Computed values

TiRu₃Al₂ (No. 123)
functional: r²SCAN
absorption cross section per unit volume of a small sphere in water from 400 to 700 nm: 8.8 μm²/μm³
absorption cross section per unit volume of a small sphere in water from 700 to 1350 nm: 10 μm²/μm³